DFT results

Calculations on the bcc W(110)/F/bcc W(110) junction with 7 F atoms per nm² (layers listed bottom to top, close-packed directions aligned) with DFT-r2SCAN (remark: this method missed its lab check; an idealized interface; the parted faces rebuild) yield an interface-stack work of separation, weakest plane of 3.25 J/m2.

Calculations on the L1_2 Al3Sc(111) homojunction at an interfacial C coverage of 8.1 atoms nm⁻² (from bottom to top, no twist between close-packed directions, aligned leads) with RPBE (remark: the same calculation in r2SCAN missed its lab check; an idealized interface; a lower structure may exist) yield an interface-stack work of separation, weakest plane of 1.92 J/m2.

With DFT-r2SCAN, we obtain for the Σ41 (443)[1-10] symmetric tilt grain boundary in CsCl-type IrAl (remark: not checked against measurements; may depend on the cell's size) a W_sep (work of separation) of 3.73 J/m2.

Calculations on the D513 Ni2Al3(11-20) / 3 O atoms per nm² / D513 Ni2Al3(11-20) junction (layers listed bottom to top, close-packed directions aligned) with RPBE (remark: the same calculation in r2SCAN missed its lab check; an idealized interface) yield an interface-stack work of separation, weakest plane of 2.63 J/m2.

With RPBE, we obtain for the (102)[010] STGB in β-Sn (remark: not checked against measurements; a lower structure may exist; may depend on the cell's size) a W_sep (work of separation) of 0.39 J/m2.

With DFT-PBEsol, we obtain for CsCl-type RuAl with a Σ3 (11-1)/(-1-15)[1-10] asymmetric tilt grain boundary (remark: not checked against measurements) a W_sep (work of separation) of 4.64 J/m2.

Calculations on the MnP-type NiSi(010) / N (12.3 atoms/nm²) / MnP-type NiSi(010) stack (layers listed bottom to top, close-packed directions aligned) with DFT-r2SCAN (remark: this method missed its lab check; an idealized interface; the parted faces rebuild; a lower structure may exist) yield an interface-stack work of separation, weakest plane of 1.94 J/m2.

Calculations on the Σ53 (6-41)[11-2] symmetric tilt grain boundary in fcc Al with RPBE (remark: not checked against measurements) yield a W_sep (work of separation) of 1.38 J/m2.

Calculations on the Σ9 (114)[1-10] symmetric tilt grain boundary in bcc Nb with DFT-PBEsol (remark: not checked against measurements; a lower structure may exist) yield a W_sep (work of separation) of 4.09 J/m2.

With DFT-PBEsol, we obtain for the Σ13 (320)[001] symmetric tilt grain boundary in rock-salt ZrN (remark: not checked against measurements) a W_sep (work of separation) of 2.47 J/m2.

With DFT-r2SCAN, we obtain for the Σ3 (112)[1-10] symmetric tilt grain boundary in bcc Ta (remark: not checked against measurements) a W_sep (work of separation) of 5.55 J/m2.

Calculations on the Σ53 (6-41)[11-2] symmetric tilt grain boundary in fcc Ir with DFT-PBEsol (remark: not checked against measurements) yield a W_sep (work of separation) of 4.95 J/m2.

With DFT-r2SCAN, we obtain for the Σ7 (111) twist grain boundary in fcc Au (remark: not checked against measurements) a W_sep (work of separation) of 1.62 J/m2.

With DFT-PBEsol, we obtain for the (102) twin boundary in monoclinic HfO2 (remark: not checked against measurements) a W_sep (work of separation) of 1.99 J/m2.

With DFT-PBEsol, we obtain for the Σ25 (430)[001] symmetric tilt grain boundary in diamond-cubic Ge (remark: not checked against measurements; may depend on the cell's size) a W_sep (work of separation) of 1.66 J/m2.

Calculations on the bcc Mo(110) / 7.2 C atoms per nm² / hcp Ru(0001) junction (listed from the bottom up, matched at 14:15 surface cells, strained by up to 1.4%, each crystal's close-packed rows turned from the last one's by 11°) with DFT-PBEsol (remark: the same calculation in r2SCAN missed its lab check; an idealized interface; the parted faces rebuild; a lower structure may exist) yield an interface-stack work of separation, weakest plane of 4.91 J/m2.

With DFT-PBEsol, we obtain for the (11-22) twin boundary of WC (WC structure) (remark: not checked against measurements) a W_sep (work of separation) of 5.37 J/m2.

With DFT-PBEsol, we obtain for the Σ9 (111)/(-1-15)[1-10] asymmetric tilt grain boundary in fcc Rh (remark: not checked against measurements) a W_sep (work of separation) of 4.02 J/m2.

Calculations on an asymmetric Σ5 (740)/(810) [001] tilt boundary in fcc copper with DFT-PBEsol (remark: not checked against measurements) yield a W_sep (work of separation) of 2.97 J/m2.

Calculations on (11-26)/(11-26) symmetric tilt interface with common [1-100] axis between two grains of hcp Os with RPBE (remark: not checked against measurements) yield a W_sep (work of separation) of 4.83 J/m2.

Calculations on the (11-27)[1-100] symmetric tilt grain boundary in hcp Zr with DFT-PBEsol (remark: not checked against measurements; may depend on the cell's size; the boundary is a wide layer) yield a W_sep (work of separation) of 3.26 J/m2.

Calculations on the Rh2Si-terminated MnP-type RhSi(101) / 7.7 Cl atoms per nm² / Rh2Si-terminated MnP-type RhSi(101) junction (listed from the bottom up, close-packed rows parallel, the two leads twinned) with RPBE (remark: the same calculation in r2SCAN missed its lab check; an idealized interface; the parted faces rebuild; a small or negative work is unsure) yield an interface-stack work of separation, weakest plane of 0.01 J/m2.

Calculations on the (10-14) twin boundary in corundum Al2O3 with DFT-HSE06 (remark: not checked against measurements) yield a W_sep (work of separation) of 2.50 J/m2.

With DFT-PBEsol, we obtain for the Σ15 (5-12)[11-2] symmetric tilt grain boundary in diamond-cubic C (remark: not checked against measurements; a lower structure may exist) a W_sep (work of separation) of 6.15 J/m2.

Calculations on the interface formed by two C54-structured TiSi2 (001) surfaces separated by a layer of chlorine (6.8 atoms/nm²) (bottom first and top last, parallel alignment of close-packed rows, a-axis shortest, c-axis longest) with RPBE (remark: the same calculation in r2SCAN missed its lab check; an idealized interface; the parted faces rebuild; a lower structure may exist) yield an interface-stack work of separation, weakest plane of 0.18 J/m2.

Calculations on the (41-51) twin grain boundary in WC-structure TaN with DFT-PBEsol (remark: not checked against measurements; a lower structure may exist) yield a W_sep (work of separation) of 3.35 J/m2.

Calculations on the Σ75 (7-51)[11-2] symmetric tilt grain boundary in diamond-cubic Si with DFT-HSE06 (remark: not checked against measurements) yield a W_sep (work of separation) of 2.99 J/m2.

Calculations on the (11-26)[1-100] symmetric tilt grain boundary in hcp Ti with DFT-PBEsol (remark: not checked against measurements; a lower structure may exist; may depend on the cell's size) yield a W_sep (work of separation) of 3.98 J/m2.

With DFT-PBEsol, we obtain for the Σ29 (730)[001] symmetric tilt grain boundary in bcc Mo (remark: not checked against measurements) a W_sep (work of separation) of 4.77 J/m2.

With DFT-r2SCAN, we obtain for the Al-terminated θ-CuAl2(110) / 3.3 O atoms per nm² / Al2-terminated θ-CuAl2(110) junction (listed from the bottom up, close-packed rows parallel) (remark: this method missed its lab check; an idealized interface) an interface-stack work of separation, weakest plane of 2.20 J/m2.

Calculations on CsCl-type RhAl with a Σ3 (55-1)/(117)[1-10] asymmetric tilt grain boundary with DFT-r2SCAN (remark: not checked against measurements) yield a W_sep (work of separation) of 3.42 J/m2.

Calculations on the bcc Mo(110) / 15.5 O atoms per nm² / fcc Cu(111) junction (listed from the bottom up, matched at 11:14 surface cells, strained by up to 1.7%, each crystal's close-packed rows turned from the last one's by 4°) with DFT-PBEsol (remark: the same calculation in r2SCAN missed its lab check; an idealized interface; the parted faces rebuild) yield an interface-stack work of separation, weakest plane of 1.17 J/m2.